DFT results

crystal	system	method	remark	result
hydroxylated (001) surface of anatase TiO2 with 4.7 terminal OH groups per nm²	C atom (in C11H19O2Ti; bonded to 3 H and C; 2.1 Å above the adsorbate-free surface's top heavy atom; one of 2 alike) of the adsorbed product of the step O-Ti(C5Me5)(OMe)2* + H2O → O-Ti(C5Me5)(OH)(OMe)* + MeOH (earlier: Ti(C5Me5)(OMe)3 binds at O-H and loses OMe as MeOH), at a coverage of 0.78/nm²	HSE06 ΔSCF on r²SCAN+rVV10 geometries	not checked against measurements; the real surface's full reconstruction is left out; the product may have lower forms	core-level C 1s binding-energy shift (relative to C bonded to 3 H and C in gaseous Ti(C5Me5)(OMe)3) 0.23 eV
Q³ α-cristobalite SiO2(101) surface (4.9 SiOH nm⁻²)	band of the Si-O stretch of OH bonded to Hf and Si (one mode per cell) at the reacting site after the step Ge-O-H* + Hf(NMe2)4 → Ge-O-Hf(NMe2)3* + HNMe2 (earlier: GeCl4 binds at O-H and loses Cl as HCl, then H2O replaces the grafted group's Cl with OH, releasing HCl (three times)), cell covering 1.6 square nanometres	r²SCAN+rVV10	such values missed their lab check in r2SCAN+rVV10; the product may have lower forms	harmonic wavenumber 880 1/cm; harmonic frequency with H replaced by D 884 1/cm